At the sX-LDA level, K2PdH2 (#139) shows a calculated bandgap of 1.46 eV. According to BEEF-vdW, HfZrCN (Pmn21) has a calculated bandgap of 0.00 eV.